DFT results

[HSE06 + transition-state theory with a kT/h prefactor] missing N atom near the interface of an Al2O3 film on GaN(0001), 0.9 Å into the GaN from interface 2, the N face, (000-1), of GaN against Al2O3, total charge +2, reaction: H in the N vacancy → the vacancy + H on a nearby anion (remark: one path at one site in one model; not checked against measurements): log10 of the zero-point-corrected forward rate per second (at 125 °C) = -12.1, log10 of the zero-point-corrected forward rate per second (at 400 °C) = -1.6
[rev-vdW-DF2] CoSi (P213), (310) facet, outer planes as cut: Si/Si/Co/Si at depths of 0.0/0.2/0.3/0.6 Å (remark: not checked against measurements): surface energy (at mid-range chemical potentials) = 2.33 J/m², surface energy (Si-poor limit) = 2.44 J/m², surface energy (Si-rich limit) = 2.22 J/m²
[r²SCAN+rVV10] bare Mo(110), reaction C6H5* + H2 → C6H6 + H* at a full inhibitor layer of benzenethiol (bound by PhSH → C6H5* + S* + ½ H2; 2.0 per nm²), 1.54 nm² cell (remark: this method missed its lab check on layers' densities and losses; a lower path may exist; the saddle may be that of another motion): activation barrier (from the adsorbed state) = 0.22 eV, transition-state energy (relative to the separated reactants) = 0.14 eV, largest barrier from a minimum on the path itself = 0.77 eV
[HSE06] ferroelectric LiTaO3, Hf substituting for Li (remark: this charge state isn't settled): distance from the Hf atom to its nearest neighbour, O (charge +3) = 2.03 Å, displacement of the Hf atom from the lattice site (charge +3) = 0.01 Å, distance from the Hf atom to its nearest neighbour, O (charge +2) = 2.06 Å, displacement of the Hf atom from the lattice site (charge +2) = 0.15 Å
[HSE06] bixbyite In2O3 (Ia-3), Zn at an interstitial site, q = +2: distance from Zn to O (the 3 nearest O) = 2.09 Å, stretching force constant between Zn and O (the 3 nearest O) = 2.4 eV/Å², distance from Zn to O (the 4th to 6th nearest O) = 2.31 Å, stretching force constant between Zn and O (the 4th to 6th nearest O) = -0.9 eV/Å², distance from Zn to In (the nearest In) = 2.59 Å, stretching force constant between Zn and In (the nearest In) = 6.3 eV/Å²
[r²SCAN with spin–orbit coupling] ZrTi2O (Cmmm), r2SCAN-relaxed structure, c < a < b: product ρλ of resistivity and mean free path (constant mean free path, along a) = 11.3 ×10⁻¹⁶ Ω m², product ρλ of resistivity and mean free path (constant mean free path, along b) = 14.1 ×10⁻¹⁶ Ω m², product ρλ of resistivity and mean free path (constant mean free path, along c) = 22.8 ×10⁻¹⁶ Ω m², product ρλ of resistivity and mean free path (constant mean free path, from the conductivity's mean over directions) = 14.7 ×10⁻¹⁶ Ω m²
[r2SCAN] amorphous In-Ga-Zn oxide (In:Ga:Zn = 1:1:4), In atom (with a share of the trapped electrons; neighbours O at 2.15, 2.17, 2.27, 2.36 and 2.53 Å; nearest metal In at 2.90 Å; 3.18 Å from the defect) at interstitial H (charge -1; as a hydroxyl; nearest metals Zn at 2.2 Å, Zn at 2.7 Å, In at 2.7 Å, Zn at 2.7 Å and Zn at 2.8 Å) (remark: not checked against measurements; a learned potential made the glass; it may ionize in a larger cell; metals trap two of the electrons, and in HSE06 such forms are almost never as stable as charge +1; without the cell's charged background, about 0.2 eV higher per unit of positive charge; with the core hole its sign may differ): initial-state In 1s binding-energy shift (relative to its element's mean in the defect-free film) = 0.13 eV, initial-state In 1s binding-energy shift (relative to the same atom without the defect) = -0.01 eV
[binary-encounter-Bethe (BEB) theory on Hartree-Fock orbitals with an ωB97M-V threshold] gaseous WMe, name: methyltungsten (remark: not checked against measurements; Hartree-Fock's electronic state may differ from DFT's): electron-impact ionization rate coefficient (Maxwellian electrons, kT = 2 eV) = 9.3e-16 m³/s, electron-impact ionization rate coefficient (Maxwellian electrons, kT = 3 eV) = 5.1e-15 m³/s, electron-impact ionization rate coefficient (Maxwellian electrons, kT = 5 eV) = 2.4e-14 m³/s, electron-impact ionization rate coefficient (Maxwellian electrons, kT = 10 eV) = 9.3e-14 m³/s
[r2SCAN] monoclinic HfO2 (P21/c), As at an interstitial site, in the lowest-energy configuration along its migration path (remark: not checked against measurements): lowest principal value of the elastic dipole (positive if it expands the crystal) (charge -1, Fermi level at the valence band top) = 9.2 eV, middle principal value of the elastic dipole (positive if it expands the crystal) (charge -1, Fermi level at the valence band top) = 18.4 eV, highest principal value of the elastic dipole (positive if it expands the crystal) (charge -1, Fermi level at the valence band top) = 29.4 eV
[r²SCAN-D4//ωB97X-D3(BJ)] the gas-phase dissociative ionization e⁻ + GaMeI2 → GaI2 + CH3⁺ + 2 e⁻ (remark: not checked against measurements): thermochemical threshold energy at 0 K = 12.87 eV
[HSE06-D3(BJ)//r²SCAN+rVV10] hydroxylated α-cristobalite SiO2(101) with 4.9 single silanols per nm², reaction O-Sn(NMe2)3* + OH → O-Sn(NMe2)2(NMeCH2)* + H2O (hydrogen abstraction by a radical; following O-H* + Sn(NMe2)4 → O-Sn(NMe2)3* + HNMe2; the grafted Sn is bonded to one O of the surface), cell cross-section 1.63 nm² parallel to the surface (remark: not checked against measurements; the surface has already gained unpaired spins): adsorption energy before reaction (negative if bound) = -1.93 eV
[HSE06] cubic GaP, As diffusing interstitially, path: the lowest for long-range travel, charge -1 (remark: a rival form or path lies close; not checked against measurements): migration volume (positive if pressure raises the barrier) = -0.5 Å³, slope of the migration barrier with tensile biaxial strain in the (001) plane (minimum over orientations) = -42 meV/%, slope of the migration barrier with tensile biaxial strain in the (001) plane (maximum over orientations) = 93 meV/%, slope of the migration barrier with tensile strain under uniaxial stress along [110] (minimum over orientations) = -24 meV/%, slope of the migration barrier with tensile strain under uniaxial stress along [110] (maximum over orientations) = 115 meV/%